amorphous SiO2 with 4.1 OH per nm², surface O atom (bonded to Si, and to Zr of the adsorbate; accepting 2 H bonds from O; 0.4 Å below the adsorbate-free surface's top heavy atom; one of 2 alike) beside reacted Zr(NMe2)4 (turned into C8H26N4Zr (with H2 from the slab, on O)), coverage 0.69 per nm² | PBEsol ΔSCF on r2SCAN+rVV10 geometries (remark: its lab check passed, but had no case like this; one small patch, and a learned potential made the glass; the surface is metastable, as it has a lower form; other products may be lower) | binding energy E_b of the oxygen 1s level with respect to the vacuum level of the surface without adsorbates (calibrated to one measured line) 536.14 eV | ΔE_B(O 1s) relative to the substrate line -2.03 eV
amorphous Al₂O₃ surface with OH at an areal density of 7.2 nm⁻², surface O atom (bonded to 3 Al, and to Zn of the adsorbate; 2.7 Å below the adsorbate-free surface's top heavy atom; one of 2 alike) beside reacted ZnEt2 (split into C2H5Zn (on O) and C2H5 (on Al)), adsorption density 0.45 nm⁻² | PBEsol ΔSCF on r2SCAN+rVV10 geometries (remark: its lab check passed, but had no case like this; one small patch, and a learned potential made the glass; the surface is metastable, as it has a lower form; other products may be lower) | binding energy E_b of the oxygen 1s level with respect to the vacuum level of the surface without adsorbates (calibrated to one measured line) 536.00 eV | ΔE_B(O 1s) relative to the substrate line -0.05 eV
Mo(110), with half a layer of O in threefold hollows (2×1), surface O atom (bonded to 3 Mo, and to Si of the adsorbate; 0.3 Å above the adsorbate-free surface's top heavy atom) beside reacted SiH4 (split into SiH3 (on O) and H (on Mo)), coverage 0.89 per nm² | PBEsol ΔSCF on r2SCAN+rVV10 geometries (remark: its lab check passed, but had no case like this; other products may be lower) | O 1s core-level binding energy relative to E_F (calibrated against one experimental peak) 531.84 eV
InGaZnO₄ (amorphous, bare surface), surface O atom (bonded to 2 Ga, and to B of the adsorbate; 0.4 Å below the adsorbate-free surface's top heavy atom) beside intact adsorbed BCl3, adsorption density 0.86 nm⁻² | r2SCAN ΔSCF on r2SCAN+rVV10 geometries (remark: its lab check passed, but had no case like this; one small patch, and a learned potential made the glass; partly dissociated, with a bond stretched by over 18%; at best metastable, as a reacted form is lower) | binding energy E_b of the oxygen 1s level with respect to the vacuum level of the surface without adsorbates (calibrated to one measured line) 537.83 eV | ΔE_B(O 1s) relative to the substrate line 1.79 eV | initial-state contribution to the O 1s core-level shift relative to the substrate peak 1.04 eV | O 1s core-level shift from the substrate line (final-state part only) 0.75 eV
fluorinated monoclinic HfO₂(1̄11) with a surface F density of 18.3 × 10¹⁴ cm⁻², O atom (bonded to H and C; donating an H bond to F) of intact adsorbed acetylacetone (enol), adsorption density 0.76 nm⁻² | r2SCAN ΔSCF on r2SCAN+rVV10 geometries (remark: its lab check passed, but had no case like this; the surface is metastable, as it has a lower form; a bond of the surface opens) | binding energy E_b of the oxygen 1s level with respect to the vacuum level of the surface without adsorbates (calibrated to one measured line) 540.91 eV | ΔE_B(O 1s) relative to the substrate line 3.08 eV | initial-state contribution to the O 1s core-level shift relative to the substrate peak 1.78 eV | O 1s core-level shift from the substrate line (final-state part only) 1.30 eV
amorphous layers of HfO₂ and SiO₂ between TiN(001) contacts with 1.7 × 10¹⁴ cm⁻² of additional oxygen, O atom (bonded to 2 Hf at 1.97 Å with an angle of 157°; 3.2 Å from the defect's centre; 4.5 Å into the amorphous HfO2 from the electrode's outer plane) at Al on Hf's site (2.4 Å into the amorphous HfO2 from the electrode's outer plane) in a stack | r2SCAN ΔSCF (remark: atoms' shifts narrowly missed their lab check; one small model of the interface; includes a wider rearrangement of the stack; the oxide's binding energies are probably too high) | O 1s core-level binding energy referenced to E_F and calibrated against one experimental peak 530.23 eV